{"compound": "Ra2Sn", "space_group": "#225", "system": "(111) surface, 9.8-Å-thick slab", "method": "r2SCAN", "ionization potential (IP) [eV]": 2.12}
{"compound": "Nb3WNi4Ge4", "space_group": "#6", "method": "WC", "density of states within about 0.4 eV of the Fermi energy [states/eV per atom]": 0.577}
{"compound": "Ni6In2SnSb", "space_group": "#25", "system": "V_In^{0} (site 1 of 2), 30-site supercell, all Δμ = 0 relative to the elemental phases", "method": "OFR2", "remark": "doubtful: it includes the strain energy of another functional's geometry", "defect formation energy [eV]": 2.98}
{"compound": "Mg3Zn8Al", "space_group": "#160", "system": "Ga_Al, 1/4 substitution", "method": "r²SCAN+SOC", "remark": "doubtful: it includes the strain energy of another functional's geometry", "energy of substitution [eV]": 0.03}
{"compound": "V3Mo", "space_group": "#225", "system": "(110) surface, 4.2-Å-thick slab", "method": "HSE06", "computed E_g [eV]": 0.00}
{"compound": "TiIrSi", "space_group": "#62", "system": "Co_Ti, 1/8 substitution", "method": "HSEsol", "remark": "doubtful: the cells may be in different spin or electronic states, so their differences needn't come from the stated change", "density of states within about 0.4 eV of the Fermi energy [states/eV per atom]": 0.319}
{"compound": "Pt7Ni5", "space_group": "#10", "method": "r2SCAN", "lattice constant a [Å]": 5.386, "lattice parameter b [Å]": 3.786, "lattice parameter c [Å]": 8.444}
{"compound": "ordered Ta0.6Nb0.4N", "space_group": "#187", "system": "C_N (next to 6 Nb), 20% C substitution", "method": "r2SCAN", "lattice constant a [Å]": 2.962, "lattice parameter c [Å]": 14.38, "average of the 6 shortest interatomic distances from the doping site [Å]": 2.223, "per-atom volume change ΔV/V_0 [%]": 1.111}
{"compound": "12H polytype of cadmium iodide", "space_group": "#164", "system": "sheet, 3-layer slab", "method": "vdW-DF-cx", "electron affinity χ [eV]": 4.10}
{"compound": "SrMgZnGa2", "space_group": "#119", "method": "PBEsol+D3(BJ)", "density of states within about 0.4 eV of the Fermi energy [states/eV per atom]": 0.406}
{"compound": "TaW2Mo3", "space_group": "#123", "method": "r²SCAN-L", "density of states within about 0.4 eV of the Fermi energy [states/eV per atom]": 0.492}
{"compound": "FrAgSnCl6", "space_group": "#149", "method": "r2SCAN", "conduction-band effective mass [m₀]": 1.06}
{"compound": "TiMo", "space_group": "#59", "system": "(100) surface, 4.4-Å-thick slab", "method": "HISS", "density of states within about 0.2 eV of the Fermi energy [states/eV per atom]": 0.818}
{"compound": "Sn2SSe2Te", "space_group": "Imm2", "method": "HSE06", "computed E_g [eV]": 0.00}
{"compound": "Zr3TaS8", "space_group": "#166", "system": "C_i^{0}, supercell of 24 atoms", "method": "r²SCAN+SOC", "density of states within about 0.4 eV of the Fermi energy [states/eV per atom]": 0.256}
{"compound": "Co3AlCu3", "space_group": "#8", "method": "r2SCAN", "magnetization M [μB/atom]": 0.79}
{"compound": "Ga6AlSn", "space_group": "#123", "method": "LDA", "remark": "doubtful", "density of states within about 0.4 eV of the Fermi energy [states/eV per atom]": 0.483}
{"compound": "HfZnGa6", "space_group": "P4/mmm", "method": "PBEsol", "density of states within about 0.4 eV of the Fermi energy [states/eV per atom]": 0.396}
{"compound": "La2ScPt4Al3", "space_group": "#115", "system": "Sc_Pt^{0} (site 1 of 3), 30-site supercell, all Δμ = 0 relative to the elemental phases", "method": "HSE06", "remark": "doubtful: it includes the strain energy of another functional's geometry", "defect formation energy [eV]": 2.21}
{"compound": "SrNi2Ge", "space_group": "#166", "system": "(10-10) surface, 9.4-Å-thick slab", "method": "PBEsol", "work function Φ [eV]": 3.70}
{"compound": "LaPdAuSn2", "space_group": "#11", "method": "HISS+SOC", "density of states within about 0.2 eV of the Fermi energy [states/eV per atom]": 0.330}
{"compound": "CaPbO3", "space_group": "Pnma", "system": "(001) surface, 8.5 Å film", "method": "PBEsol", "ionization potential (IP) [eV]": 6.04}
{"compound": "In4N3As", "space_group": "#25", "system": "Si_In (next to 2 N), 1/16 substitution", "method": "r²SCAN+SOC", "remark": "doubtful: it includes the strain energy of another functional's geometry", "energy of substitution [eV]": -0.59}
{"compound": "SnCdHg2Se4", "space_group": "#121", "method": "PBEsol", "volume [Å³ per atom]": 30.6}
{"compound": "CaMgZn2Al2", "space_group": "P-3m1", "system": "Ag substituting for Zn, 1 in 12", "method": "HSE06", "density of states within about 0.4 eV of the Fermi energy [states/eV per atom]": 0.327}
{"compound": "Hf3MnN", "space_group": "#63", "method": "r2SCAN", "formation energy per atom [eV atom⁻¹]": -0.77}
{"compound": "CaRu2S4O2", "space_group": "#5", "method": "LDA", "remark": "doubtful: it includes the strain energy of another functional's geometry", "formation energy per atom [eV atom⁻¹]": -1.10}
{"compound": "LaGa3", "space_group": "#194", "system": "V_Ga^{0}, in the gallium-rich limit, using a cell of 24 atoms", "method": "HSE06", "remark": "doubtful: it includes the strain energy of another functional's geometry", "defect formation energy [eV]": 1.46}
{"compound": "YLuO3", "space_group": "#148", "method": "PBEsol", "single-crystal elastic constant C33 [GPa]": 190.9, "single-crystal elastic constant C44 [GPa]": 69.70, "Poisson's ratio (Voigt–Reuss–Hill average)": 0.307, "aggregate compressional wave velocity V_P [km/s]": 5.718, "shear sound speed (polycrystalline) [km/s]": 3.017, "Debye temperature derived from elastic moduli [K]": 418.2}
{"compound": "Rb3AuSn4", "space_group": "#59", "system": "(100) surface, 7.1-Å-thick slab", "method": "PBEsol", "computed smallest valence-to-conduction band gap at the same k-point [eV]": 0.915}
{"compound": "ScAg4", "space_group": "I4/m", "system": "(110) surface, 9.2 Å film", "method": "r2SCAN", "E_surf [J/m²]": 1.31}
{"compound": "ordered Sc0.2In0.8N", "space_group": "#87", "system": "(100) surface, 10.9-Å-thick slab", "method": "r2SCAN", "electron affinity χ [eV]": 4.31}